Calculated properties

- LaPdSiN in P4/nmm: HSE06 formation energy -1.24 eV per atom
- Rb2ICl in Amm2: optB88-vdW calculated VBM–CBM gap 3.69 eV
- BiCu3S4 in I-42m: WC density of states N(E) averaged over approximately EF ± 0.4 eV 0.588 states/eV per atom
- Se6Ti2Zr in R-3, +4.5% equibiaxial strain in (0001): r²SCAN+D3(BJ) ε⊥ (normal to the (0001) plane) -2.509 %